## Nb2CN (space group P3m1, No. 156), (11-20) surface, 6.2 Å thick layer
DFT-r2SCAN results
surface energy γ: 2.6 J/m2

## MgO (space group P63mc), (11-20) surface, 8.1 Å film
DFT-PBEsol results
surface energy γ: 1.4 J/m2
expt.: MgO (Fm-3m): mean surface energy = 1 J/m² (298 K, in vacuum or inert gas)

## intermetallic SrMg4Ag2 (space group P42/mnm, No. 136), (001) surface, 6.8 Å thick layer
DFT-HSE06 results
remark: doubtful: it includes the strain energy of another functional's geometry
surface energy γ: 0.8 J/m2

## NbWGe4 (niobium tungsten germanide) (space group C2/m, No. 12), (110) surface, 9.3 Å thick layer
MACE-MPA-0 (machine-learned potential) results
surface energy γ: 1.5 J/m2

## HfZr3N2 (hafnium zirconium nitride) (space group Amm2, No. 38), (010) surface, 7.6 Å thick layer
HSEsol results
remark: doubtful: it includes the strain energy of another functional's geometry
surface energy γ: 2.4 J/m2

## intermetallic Ta2AuAl (space group P4/mmm, No. 123), (110) surface, 8.1 Å thick layer
DFT-HSE06 results
remark: doubtful: it includes the strain energy of another functional's geometry
surface energy γ: 2.2 J/m2

## AlTiTaO6 (aluminum titanium tantalum oxide) (space group P42nm, No. 102), (100) surface, 9.2 Å thick layer
SevenNet-0 (machine-learned potential) results
surface energy γ: 0.9 J/m2

## Hg2ZnSeTe2 (space group Cm), (010) surface, 4.4 Å film
DFT-r2SCAN results
surface energy γ: 0.2 J/m2

## ScTiN (space group Pnma), (100) surface, 10.6 Å film
vdW-DF-cx results
remark: doubtful: it includes the strain energy of another functional's geometry
surface energy γ: 2.0 J/m2

## intermetallic HfNbIn (space group I4mm, No. 107), (110) surface, 22.6 Å thick layer
PET-OMAD-S (machine-learned potential) results
surface energy γ: 1.7 J/m2

## SrBe2N2 (strontium beryllium nitride) (space group I4/mcm, No. 140), (100) surface, 11.2 Å thick layer
PBEsol+D3(BJ) results
remark: doubtful: it includes the strain energy of another functional's geometry
surface energy γ: 2.8 J/m2

## intermetallic MgLaPdAg (space group R3m, No. 160), (11-20) surface, 9.3 Å thick layer
DFT-HSE06 results
remark: doubtful: it includes the strain energy of another functional's geometry
surface energy γ: 0.9 J/m2

## intermetallic CaSc4Zn5 (space group P4/mmm, No. 123), (101) surface, 6.6 Å thick layer
HISS results
remark: doubtful: it includes the strain energy of another functional's geometry
surface energy γ: 1.5 J/m2

## TiPdAl (space group P63/mmc), (10-10) surface, 3.8 Å film
MACE-MPA-0 (machine-learned potential) results
surface energy γ: 1.8 J/m2

## Zr3NbC2N2 (space group R-3m, No. 166), (11-20) surface, 6.4 Å thick layer
HSE12 results
remark: doubtful: it includes the strain energy of another functional's geometry
surface energy γ: 3.2 J/m2

## intermetallic CaLa4Au5 (space group P4/mmm, No. 123), (110) surface, 10.4 Å thick layer
DFT-HSE06 results
remark: doubtful: it includes the strain energy of another functional's geometry
surface energy γ: 0.7 J/m2